Simulation summary

crystal, symmetry, method, result
indium aluminum selenide (InAl4Se7), "Pmn2_1, orthorhombic", r²SCAN+rVV10 shifted to the HSE06 gap, long-wavelength limit of the optical refractive index n∞ 2.48; ε∞ 6.15; 589 nm refractive index 2.67; Δn(λ → ∞) 0.092; Δn(589 nm) 0.231; lowest photon energy with direct absorption coefficient α_dir ≥ 1 μm⁻¹ 1.20 eV
C10H10Br2HgN6O2, "P-1, triclinic", r²SCAN+rVV10 shifted to the HSE06 gap, long-wavelength limit of the optical refractive index n∞ 1.86; ε∞ 3.46; 589 nm refractive index 1.92; Δn(λ → ∞) 0.390; Δn(589 nm) 0.432; Abbe number Vd 20
GeN2H6F4, "P2_1/c, monoclinic", r²SCAN+rVV10 shifted to the HSE06 gap, long-wavelength limit of the optical refractive index n∞ 1.45; ε∞ 2.11; 589 nm refractive index 1.46; Δn(λ → ∞) 0.015; Δn(589 nm) 0.014; Abbe number Vd 95
FeCaSbO5, "C2/c, monoclinic", r²SCAN+U shifted to the HSE06 gap, long-wavelength limit of the optical refractive index n∞ 1.90; ε∞ 3.60; 589 nm refractive index 1.94; Δn(λ → ∞) 0.075; Δn(589 nm) 0.084; Abbe number Vd 28